Simulation summary

amorphous mixed oxide of indium, gallium and zinc in the atomic proportions 1:3:2, O atom (bonded to 2 Ga and 1 Zn; 2.66 Å from the defect) at an O vacancy (charge +2; the missing O was bonded to 1 In and 2 Ga; nearest metals In at 2.2 Å, Ga at 2.4 Å, Ga at 2.8 Å, Ga at 2.9 Å and Zn at 3.0 Å); LAK on r²SCAN geometries (remark: such values missed their lab check; a learned potential made the glass); ¹⁷O NMR quadrupolar coupling parameter C_Q: 3.26 MHz
gallium zinc oxide (amorphous, 2 Ga per 1 Zn), O atom (bonded to 2 Ga and 1 Zn at 1.84 to 2.01 Å), no defects, quench #5; r²SCAN with semicore states (remark: such values missed their lab check; a learned potential made the glass); ¹⁷O NMR quadrupolar coupling parameter C_Q: 6.10 MHz
indium zinc oxide (amorphous, 1 In per 2 Zn), O atom (bonded to 2 In and 2 Zn; 2.84 Å from the defect) at interstitial H (charge -1; as H on metal; nearest metals Zn at 1.6 Å, Zn at 1.7 Å, Zn at 3.2 Å, Zn at 3.2 Å and Zn at 3.2 Å); HSE06 on r²SCAN geometries (remark: such values missed their lab check; a learned potential made the glass; usually not the lowest form at this charge); ¹⁷O NMR quadrupolar coupling parameter C_Q: 0.59 MHz
gallium zinc oxide (amorphous, 1 Ga per 5 Zn), O atom (bonded to 4 Zn at 1.95 to 2.08 Å), no defects, quench #3; r²SCAN with semicore states (remark: such values missed their lab check; a learned potential made the glass); ¹⁷O NMR quadrupolar coupling parameter C_Q: 1.70 MHz
amorphous mixed oxide of indium, gallium and zinc in the atomic proportions 1:4:1, O atom (bonded to 2 Ga and 2 Zn; 2.68 Å from the defect) at an O vacancy holding two H (charge +2; as one H on metal and a hydroxyl; the missing O was bonded to 1 In, 1 Ga and 2 Zn; nearest metals Zn at 1.9 Å, Zn at 2.0 Å, Ga at 2.2 Å, In at 2.4 Å and Ga at 3.5 Å); r2SCAN meta-GGA (remark: such values missed their lab check; a learned potential made the glass; the structure isn't a minimum in HSE06); ¹⁷O NMR quadrupolar coupling parameter C_Q: -2.73 MHz; asymmetry parameter of the nuclear quadrupole interaction: 0.71
amorphous mixed oxide of indium, gallium and zinc in the atomic proportions 3:1:1, O atom (neighbours Ga at 1.80 Å (which has 4 O), In at 2.04 Å (5 O), In at 2.32 Å (6 O); 3.34 Å from the defect) at an O vacancy holding one H (charge -1; as H on metal; the missing O was bonded to 2 In and 2 Zn; nearest metals Zn at 1.7 Å, In at 2.2 Å, Zn at 2.3 Å, In at 2.6 Å and Zn at 3.7 Å); HSE06 on r²SCAN geometries (remark: such values missed their lab check; a learned potential made the glass; it may ionize in a larger cell; metals trap two of the electrons, and in HSE06 such forms are almost never as stable as charge +1); ¹⁷O NMR quadrupolar coupling parameter C_Q: -4.65 MHz; asymmetry parameter of the nuclear quadrupole interaction: 0.71
amorphous mixed oxide of indium, gallium and zinc in the atomic proportions 1:1:2, O atom (bonded to 2 Ga and 1 Zn; 3.64 Å from the defect) at an O vacancy (charge +2; the missing O was bonded to 1 Ga and 3 Zn; nearest metals Zn at 1.7 Å, Zn at 2.4 Å, Ga at 2.4 Å, Zn at 3.0 Å and Ga at 3.3 Å); LAK on r²SCAN geometries (remark: such values missed their lab check; a learned potential made the glass; includes a lasting rearrangement of the glass); ¹⁷O NMR quadrupolar coupling parameter C_Q: -3.23 MHz
gallium zinc oxide (amorphous, 5 Ga per 1 Zn), O atom (bonded to 2 Ga and 1 Zn; 3.21 Å from the defect) (the higher in coupling of 2 such) at an O vacancy holding one H (charge -1; as H on metal; the missing O was bonded to 3 Ga; nearest metals Ga at 1.6 Å, Ga at 1.7 Å, Ga at 2.1 Å, Ga at 3.2 Å and Ga at 3.6 Å); r2SCAN meta-GGA (remark: such values missed their lab check; a learned potential made the glass; metals trap two of the electrons; the sign means little, as η is near 1); ¹⁷O NMR quadrupolar coupling parameter C_Q: 5.33 MHz; asymmetry parameter of the nuclear quadrupole interaction: 0.92
indium gallium oxide (amorphous, 1 In per 2 Ga), O atom (bonded to 3 In; 3.63 Å from the defect) at interstitial H (charge -1; as a hydroxyl; nearest metals Ga at 2.5 Å, In at 2.7 Å, Ga at 3.1 Å, In at 3.2 Å and Ga at 3.2 Å); HSE06 on r²SCAN geometries (remark: such values missed their lab check; a learned potential made the glass; the structure isn't a minimum in HSE06; metals trap two of the electrons, and in HSE06 such forms are almost never as stable as charge +1; includes a lasting rearrangement of the glass); ¹⁷O NMR quadrupolar coupling parameter C_Q: 4.89 MHz
indium gallium oxide (amorphous, 2 In per 1 Ga), O atom (bonded to 3 In and 1 Ga; 3.91 Å from the defect) at an O vacancy (charge 0; the missing O was bonded to 2 In and 1 Ga; nearest metals Ga at 1.7 Å, In at 1.9 Å, In at 2.4 Å, In at 3.0 Å and Ga at 3.1 Å); r2SCAN meta-GGA (remark: such values missed their lab check; a learned potential made the glass); ¹⁷O NMR quadrupolar coupling parameter C_Q: 1.71 MHz; asymmetry parameter of the nuclear quadrupole interaction: 0.67
amorphous In-Ga-Zn oxide (In:Ga:Zn = 5:1:3), O atom (bonded to 1 In and 3 Zn; 3.28 Å from the defect) at an O vacancy (charge +2; the missing O was bonded to 2 In and 2 Zn; nearest metals In at 2.1 Å, Zn at 2.2 Å, In at 2.6 Å, Zn at 2.8 Å and In at 3.4 Å); LAK on r²SCAN geometries (remark: such values missed their lab check; a learned potential made the glass); ¹⁷O NMR quadrupolar coupling parameter C_Q: 2.12 MHz
indium zinc oxide (amorphous, 2 In per 1 Zn), O atom (bonded to 3 In and 1 Zn; 2.99 Å from the defect) at two interstitial H from a split H2 (charge 0; as one H on metal and a hydroxyl; the metals nearest to either H are Zn at 1.6 Å, Zn at 2.4 Å, In at 2.5 Å, Zn at 2.6 Å and In at 2.7 Å); HSE06 on r²SCAN geometries (remark: such values missed their lab check; a learned potential made the glass; the sign means little, as η is near 1); ¹⁷O NMR quadrupolar coupling parameter C_Q: -1.62 MHz
gallium zinc oxide (amorphous, 1 Ga per 2 Zn), O atom (bonded to 1 Ga and 3 Zn; 3.09 Å from the defect) at interstitial H (charge -1; as a hydroxyl; nearest metals Ga at 2.5 Å, Zn at 2.6 Å, Zn at 2.7 Å, Zn at 2.8 Å and Ga at 2.8 Å); HSE06 on r²SCAN geometries (remark: such values missed their lab check; a learned potential made the glass; metals trap two of the electrons, and in HSE06 such forms are almost never as stable as charge +1); ¹⁷O NMR quadrupolar coupling parameter C_Q: -3.79 MHz
amorphous mixed oxide of indium, gallium and zinc in the atomic proportions 4:1:1, O atom (bonded to 4 In; 3.60 Å from the defect) at an O vacancy holding one H (charge -1; as H on metal; the missing O was bonded to 4 In; nearest metals In at 1.9 Å, In at 1.9 Å, In at 2.2 Å, In at 2.7 Å and In at 3.9 Å); r2SCAN meta-GGA (remark: such values missed their lab check; a learned potential made the glass; it may ionize in a larger cell; metals trap two of the electrons, and in HSE06 such forms are almost never as stable as charge +1; the sign means little, as η is near 1); ¹⁷O NMR quadrupolar coupling parameter C_Q: -3.16 MHz; asymmetry parameter of the nuclear quadrupole interaction: 0.91
gallium zinc oxide (amorphous, 1 Ga per 1 Zn), O atom (bonded to 2 Ga and 1 Zn; 3.02 Å from the defect) at an O vacancy holding two H (charge +2; as one H on metal and a hydroxyl; the missing O was bonded to 2 Ga and 1 Zn; nearest metals Ga at 1.8 Å, Zn at 2.2 Å, Ga at 2.9 Å, Zn at 3.1 Å and Ga at 3.2 Å); HSE06 on r²SCAN geometries (remark: such values missed their lab check; a learned potential made the glass); ¹⁷O NMR quadrupolar coupling parameter C_Q: 6.16 MHz
indium gallium oxide (amorphous, 1 In per 1 Ga), O atom (bonded to 1 In and 2 Ga; 3.69 Å from the defect) at interstitial H (charge -1; as a hydroxyl; nearest metals Ga at 2.3 Å, Ga at 2.5 Å, In at 2.5 Å, In at 3.2 Å and In at 3.2 Å); LAK on r²SCAN geometries (remark: such values missed their lab check; a learned potential made the glass; metals trap two of the electrons, and in HSE06 such forms are almost never as stable as charge +1; includes a lasting rearrangement of the glass); ¹⁷O NMR quadrupolar coupling parameter C_Q: 4.24 MHz
amorphous mixed oxide of indium, gallium and zinc in the atomic proportions 2:3:1, O atom (bonded to 3 Ga and 1 Zn; to 2 Ga and 1 Zn without the defect; 3.14 Å from the defect) at an O vacancy holding one H (charge -1; as H on metal; the missing O was bonded to 1 In, 2 Ga and 1 Zn; nearest metals Zn at 1.6 Å, Ga at 2.0 Å, Ga at 2.1 Å, In at 2.5 Å and Ga at 2.9 Å); r2SCAN meta-GGA (remark: such values missed their lab check; a learned potential made the glass; it may ionize in a larger cell; metals trap two of the electrons, and in HSE06 such forms are almost never as stable as charge +1); ¹⁷O NMR quadrupolar coupling parameter C_Q: -2.54 MHz; asymmetry parameter of the nuclear quadrupole interaction: 0.86
amorphous mixed oxide of indium, gallium and zinc in the atomic proportions 3:2:1, O atom (bonded to 3 In and 1 Zn; 2.63 Å from the defect) at an O vacancy holding one H (charge -1; as H on metal; the missing O was bonded to 4 In; nearest metals In at 1.9 Å, In at 2.1 Å, In at 2.4 Å, In at 2.9 Å and Ga at 3.5 Å); r2SCAN meta-GGA (remark: such values missed their lab check; a learned potential made the glass; it may ionize in a larger cell; metals trap two of the electrons, and in HSE06 such forms are almost never as stable as charge +1); ¹⁷O NMR quadrupolar coupling parameter C_Q: 3.78 MHz; asymmetry parameter of the nuclear quadrupole interaction: 0.71
amorphous mixed oxide of indium, gallium and zinc in the atomic proportions 1:2:1, O atom (bonded to 1 In and 2 Ga; 3.61 Å from the defect) at interstitial H (charge +1; as a hydroxyl; nearest metals Ga at 2.4 Å, Ga at 2.8 Å, Ga at 2.8 Å, Zn at 2.8 Å and Ga at 2.9 Å); r2SCAN meta-GGA (remark: such values missed their lab check; a learned potential made the glass; includes a lasting rearrangement of the glass); ¹⁷O NMR quadrupolar coupling parameter C_Q: 5.81 MHz; asymmetry parameter of the nuclear quadrupole interaction: 0.52
amorphous In-Zn oxide (In:Zn = 1:1), O atom (bonded to 3 In; 3.16 Å from the defect) at interstitial H (charge -1; as a hydroxyl; nearest metals Zn at 2.5 Å, Zn at 2.5 Å, In at 2.6 Å, In at 2.9 Å and In at 3.1 Å); HSE06 on r²SCAN geometries (remark: such values missed their lab check; a learned potential made the glass; it may ionize in a larger cell; metals trap two of the electrons, and in HSE06 such forms are almost never as stable as charge +1; includes a lasting rearrangement of the glass); ¹⁷O NMR quadrupolar coupling parameter C_Q: 4.91 MHz
amorphous In-Ga oxide (In:Ga = 1:5), O atom (bonded to 3 Ga; 3.18 Å from the defect) at an O vacancy (charge +2; the missing O was bonded to 3 Ga; nearest metals Ga at 1.6 Å, Ga at 2.4 Å, Ga at 3.1 Å, In at 3.3 Å and Ga at 3.6 Å); r2SCAN meta-GGA (remark: such values missed their lab check; a learned potential made the glass; includes a lasting rearrangement of the glass); ¹⁷O NMR quadrupolar coupling parameter C_Q: 5.60 MHz; asymmetry parameter of the nuclear quadrupole interaction: 0.57
indium zinc oxide (amorphous, 5 In per 1 Zn), O atom (bonded to 3 In and 1 Zn; 3.33 Å from the defect) at an O vacancy (charge +2; the missing O was bonded to 3 In; nearest metals In at 2.5 Å, In at 2.6 Å, In at 2.6 Å, In at 3.4 Å and In at 3.4 Å); LAK on r²SCAN geometries (remark: such values missed their lab check; a learned potential made the glass); ¹⁷O NMR quadrupolar coupling parameter C_Q: -2.20 MHz
amorphous mixed oxide of indium, gallium and zinc in the atomic proportions 2:1:2, O atom (bonded to 1 In and 2 Ga at 1.86 to 2.12 Å), no defects, quench #6; r²SCAN with semicore states (remark: such values missed their lab check; a learned potential made the glass); ¹⁷O NMR quadrupolar coupling parameter C_Q: 4.31 MHz
indium zinc oxide (amorphous, 1 In per 5 Zn), O atom (bonded to 1 In and 4 Zn; 3.58 Å from the defect) at an O vacancy (charge +2; the missing O was bonded to 2 In and 2 Zn; nearest metals In at 2.4 Å, In at 2.5 Å, Zn at 2.6 Å, Zn at 2.6 Å and Zn at 3.4 Å); HSE06 on r²SCAN geometries (remark: such values missed their lab check; a learned potential made the glass); ¹⁷O NMR quadrupolar coupling parameter C_Q: 2.97 MHz
amorphous mixed oxide of indium, gallium and zinc in the atomic proportions 5:1:6, O atom (neighbours In at 2.03 Å (which has 5 O), In at 2.06 Å (5 O), In at 2.10 Å (5 O); 2.82 Å from the defect) at an O vacancy holding one H (charge +1; as H on metal; the missing O was bonded to 3 In; nearest metals In at 2.1 Å, In at 2.3 Å, In at 2.5 Å, Zn at 3.4 Å and In at 3.5 Å); LAK on r²SCAN geometries (remark: such values missed their lab check; a learned potential made the glass); ¹⁷O NMR quadrupolar coupling parameter C_Q: 5.53 MHz; asymmetry parameter of the nuclear quadrupole interaction: 0.32
low-density amorphous InGaZnO₄ (5.24 g/cm³), O atom (bonded to 1 In, 1 Ga and 1 Zn; 2.32 Å from the defect) at an O vacancy with one H 2.1 Å away (charge -1; as H on metal; the missing O was bonded to 2 Ga and 1 Zn; the metals nearest to the vacant site are Ga at 1.4 Å, Ga at 1.4 Å, Zn at 1.9 Å, Ga at 3.8 Å and In at 3.8 Å); r2SCAN meta-GGA (remark: such values missed their lab check; a learned potential made the glass; metals trap two of the electrons, and in HSE06 such forms are almost never as stable as charge +1); ¹⁷O NMR quadrupolar coupling parameter C_Q: -7.09 MHz; asymmetry parameter of the nuclear quadrupole interaction: 0.68
amorphous mixed oxide of indium, gallium and zinc in the atomic proportions 1:3:6, O atom (bonded to 4 Zn at 1.92 to 2.32 Å), no defects, quench #8; r²SCAN with semicore states (remark: such values missed their lab check; a learned potential made the glass); ¹⁷O NMR quadrupolar coupling parameter C_Q: 2.39 MHz
amorphous In-Ga-Zn oxide (In:Ga:Zn = 10:1:1), O atom (bonded to 3 In; 3.18 Å from the defect) at an O vacancy (charge +2; the missing O was bonded to 4 In; nearest metals In at 2.2 Å, In at 2.4 Å, In at 2.7 Å, In at 2.8 Å and In at 3.5 Å); r2SCAN meta-GGA (remark: such values missed their lab check; a learned potential made the glass); ¹⁷O NMR quadrupolar coupling parameter C_Q: 5.05 MHz; asymmetry parameter of the nuclear quadrupole interaction: 0.66
amorphous mixed oxide of indium, gallium and zinc in the atomic proportions 2:1:3, O atom (bonded to 2 In and 1 Ga at 1.92 to 2.11 Å), no defects, quench #7; r²SCAN with semicore states (remark: such values missed their lab check; a learned potential made the glass); ¹⁷O NMR quadrupolar coupling parameter C_Q: 6.05 MHz
amorphous mixed oxide of indium, gallium and zinc in the atomic proportions 1:1:4, O atom (bonded to 2 In and 2 Zn; 3.14 Å from the defect) at interstitial H (charge -1; as H on metal; nearest metals Zn at 1.6 Å, Zn at 1.7 Å, In at 2.9 Å, In at 2.9 Å and Zn at 3.0 Å); LAK on r²SCAN geometries (remark: such values missed their lab check; a learned potential made the glass; usually not the lowest form at this charge); ¹⁷O NMR quadrupolar coupling parameter C_Q: 3.19 MHz
indium zinc oxide (amorphous, 1 In per 3 Zn), O atom (bonded to 4 Zn; 3.55 Å from the defect) at an O vacancy (charge +2; the missing O was bonded to 1 In and 3 Zn; nearest metals Zn at 2.3 Å, Zn at 2.3 Å, Zn at 2.5 Å, In at 2.5 Å and Zn at 3.1 Å); LAK on r²SCAN geometries (remark: such values missed their lab check; a learned potential made the glass; includes a lasting rearrangement of the glass; the sign means little, as η is near 1); ¹⁷O NMR quadrupolar coupling parameter C_Q: 2.07 MHz
amorphous Ga2O3, O atom (bonded to 3 Ga at 1.87 to 1.97 Å), defect-free, quenched sample 8; r²SCAN with semicore states (remark: such values missed their lab check; a learned potential made the glass); ¹⁷O NMR quadrupolar coupling parameter C_Q: 5.64 MHz